formula  space group  case  expt.  theory  result
monoclinic VMn5Al2Si10  P2  double counting: fixed, bands: r2scan, kelvin: 600  -  r²SCAN+DMFT at 600 K with a fixed double counting  sensitivity of the electrical resistivity to a factor-of-ten decrease in the assumed scattering rate 48 %
BaCu2O2  I41/amd  -  -  r²SCAN+U  calculated minimum direct energy gap 2.19 eV
monoclinic RbGaSi7P2  Pm  -  -  hybrid DFT (HSE06)  volume 22 Å³ per atom
K2Au2Zn  I4/mmm  -  -  DFT (r2SCAN)  mean imaginary relative permittivity ε″ due to interband transitions in the 800–2500 nm range 1.4; mean absorption cross section per unit volume of a small sphere in water at wavelengths from 700 to 1350 nm 23.8 μm² per μm³; mean absorption cross section per unit volume of a small sphere in water at wavelengths from 400 to 700 nm 29.2 μm² per μm³
cubic TaZn2  Fd-3m  -  -  DFT (r2SCAN)  formation enthalpy -0.2 eV/atom
orthorhombic Al4As2S3  Imm2  -  -  r²SCAN+rVV10  volume 22 Å³ per atom
LaBi6Se2  P-3m1  -  -  r²SCAN+rVV10  total magnetic moment per atom 0.0 μ_B/atom
α'-strontium orthosilicate  Pnma  -  formation enthalpy -2305 kJ/mol (orthorhombic, 298 K)  DFT (r2SCAN)  formation enthalpy -3.3 eV/atom